Calculated properties

[optB86b-vdW on r2SCAN geometries] TiSi (space group Pnma, orthorhombic), Re substituting for Ti (Re_Ti) (remark: not checked against measurements): solution energy of Re relative to bulk Re and bulk Ti = 1.81 eV
[LDA on r2SCAN+rVV10 geometries] free-standing (100) slab of polar orthorhombic (Pca21) ZrO₂ with 6 cation layers, polar axis c, 1×2 cell, bare, doped with 2 Ga for Zr and 1 O vacancy per 51 Å² cell, dopants in the outermost cation layer (remark: the same calculation in r2SCAN+rVV10 missed its lab check; the doped film is only metastable; the doped film is only metastable with the dopants in the middle): E_seg(Ga) vs. slab center, negative means segregation is favored = -1.192 eV per Ga
[PBEsol] Si diffusion along the Σ3 (111)[1-10] symmetric tilt grain boundary in fcc Cu (remark: the same calculation in r2SCAN missed its lab check): Q = E_f + Em along [11̄0] (E_f = 0 if no defect must form) = 1.88 eV, Q = E_f + Em along [112̄] (E_f = 0 if no defect must form) = 1.88 eV, activation energy in the easiest direction minus the bulk value = 0.01 eV, lowest grain-boundary diffusion activation energy relative to bulk, including the segregation energy = -0.01 eV
[LDA on r2SCAN+rVV10 geometries] free-standing (001) slab of polar orthorhombic (Pca21) ZrO₂ with 6 cation layers, polar axis c, 1×2 cell, with 2 × (OH⁻ added on the positive face and H⁺ added on the negative face), doped with 1 N for O and 1 F for O per 53 Å² cell, dopants in the outermost cation layer at the polarization's negative face (remark: not checked against measurements; sensitive to the arrangement of H): vacuum-level step change ΔΔE_vac (doped minus undoped, positive minus negative side of the polarisation) = -0.75 eV
[r2SCAN] near-interface In_Hf in an a-HfO₂/a-InGa₃Zn₂O₈ stack, 1.5 Å into the amorphous HfO2 from interface 1, at a site bonded to 5 O, Fermi level at the VBM of amorphous InGa3Zn2O8, against tetragonal In and hcp Hf (remark: one site in one model; not checked against measurements): defect formation energy in charge state -1 = 7.86 eV
[HSE06] diamond-cubic Ge (space group Fd-3m), C on Ge's site next to S on Ge's site, in its lowest form at each charge: lowest principal value of the force dipole tensor at defect charge q = +1, Fermi level at the top of the valence band (positive when it dilates the crystal) = -14.0 eV, intermediate principal component of the defect elastic dipole in charge state +1, Fermi energy at the valence-band maximum, positive for a defect that expands the host = -14.0 eV, highest principal component of the elastic dipole tensor, P_max (charge state +1, Fermi level at the valence band maximum, positive for expansion of the host) = 4.9 eV
[G0W0@ωB97X-D3(BJ)//ωB97X-D3(BJ)] gaseous GeCl3(NCO), name: trichloro(isocyanato)germane: binding energy of occupied level 1, counted from the highest, with levels of like energy grouped = 12.0 eV, binding energy of occupied level 2, counted from the highest, with levels of like energy grouped = 12.3 eV, binding energy of occupied level 3, counted from the highest, with levels of like energy grouped = 12.6 eV, binding energy of occupied level 4, counted from the highest, with levels of like energy grouped = 13.1 eV, binding energy of occupied level 5, counted from the highest, with levels of like energy grouped = 13.3 eV, binding energy of occupied level 6, counted from the highest, with levels of like energy grouped = 14.9 eV
[PBE0-D3(BJ)/SMD//B3LYP-D4] Sn–N hydrolysis step in wet etching of surface-oxidized tin nitride by aqueous acid (H₃O⁺ on the Sn(OH)₃-NHSn(OH)₃ cluster), 3 further explicit waters, etchant at 1 mol/L, hydrolysis (remark: this method missed its lab check; rough, as its top isn't a saddle; the metal has fewer neighbors than in many solids, so may react far more easily than its film; the metal may hold too few waters; ωB97M-V's barriers on metals are below measured ones; forms with a further bridge, which can be much lower, were left out): Gibbs free energy barrier at 25 °C (largest rise from the reactants or any preceding minimum) = 57.8 kJ/mol, log10(k_Eyring/s⁻¹) per bond at 25 °C with 1 mol/L etchant = 2.7
[LAK on r2SCAN geometries] a-InGaO (In:Ga = 2:1), O atom (bonded to 3 In and 1 Ga; 3.71 Å from the defect) at an O vacancy (charge 0; the missing O was bonded to 4 In; nearest metals In at 1.7 Å, In at 1.9 Å, In at 2.3 Å, In at 2.4 Å and Ga at 3.5 Å) (remark: such values missed their lab check; a learned potential made the glass; it may ionize in a larger cell): ¹⁷O C_Q = 3.15 MHz
[a collision-limit estimate on CCSD(T)//PBE0-D3(BJ)] the gas-phase reaction LaCp2(iPr) → LaCp2 + iPr (remark: not checked against measurements; a large T1 diagnostic): upper-bound log10 k(p→∞) at 200 °C, with k in s⁻¹ = -6.2, upper-bound log10 k(p→∞) at 300 °C, with k in s⁻¹ = -1.5, upper-bound log10 k(p→∞) at 400 °C, with k in s⁻¹ = 1.9
[HSE06 on r2SCAN geometries] amorphous Ga-Zn oxide (Ga:Zn = 1:2), O atom (of a hydroxyl; neighbours Ga at 1.89 Å (which has 4 O), Zn at 2.03 Å (4 O); H at 0.969 Å; 0.97 Å from the defect) at interstitial H (charge -1; as a hydroxyl; nearest metals Ga at 2.5 Å, Zn at 2.6 Å, Ga at 2.7 Å, Zn at 2.7 Å and Zn at 2.7 Å) (remark: such values missed their lab check; a learned potential made the glass; metals trap two of the electrons, and in HSE06 such forms are almost never as stable as charge +1; the sign means little, as η is near 1): ¹⁷O C_Q = -6.61 MHz, asymmetry parameter η of the electric field gradient tensor = 0.94
[PBEsol] ZrO₂, tetragonal, S.G. P42/nmc, cation sites 6.25% Al and 6.25% V, stress-free, one quasi-random Zr28Al2V2O64 cell (remark: the same calculation in r2SCAN+rVV10 missed its lab check; the tetragonal cell is distorted, and is tetragonal only on average): ΔE relative to the monoclinic phase = 5.2 meV per formula unit